K₅AuAs₂ in No. 166
functional: MACE-MPA-0 (machine-learned potential)
bulk modulus: 18 GPa

SrIn in No. 221
functional: PET-OMAD-S (machine-learned potential)
bulk modulus: 31 GPa

YGa in No. 63
functional: DFT-HSE06
bulk modulus: 70 GPa

AgCdAsS₄ in No. 82
functional: PET-OMat-S+D3(BJ) (machine-learned potential)
bulk modulus: 28 GPa

IrCo3Ag in R3m
functional: SevenNet-l3i5 (machine-learned potential)
bulk modulus: 188 GPa

ScPt3Ge in P4mm
functional: DFT-PBEsol
bulk modulus: 144 GPa

TiWInC in No. 186
functional: DFT-r2SCAN
bulk modulus: 173 GPa

Au₂SnSb in No. 123
functional: DFT-PBEsol
bulk modulus: 92 GPa

fcc copper
functional: DFT-PBEsol
bulk modulus: 165 GPa
measured: bulk modulus 133 GPa (typical textbook value)

ordered Pb₂ZnSe₂.₅Te₀.₅ in No. 164
functional: DFT-PBEsol
bulk modulus: 58 GPa

ZrN in P-62m, on the lattice of ZrO
functional: MACE-MPA-0 (machine-learned potential)
bulk modulus: 214 GPa
measured: unstrained ZrN (Fm-3m): bulk modulus 248 GPa

Hf₃Rh₄Ni in No. 123
functional: PET-OMat-S (machine-learned potential)
bulk modulus: 179 GPa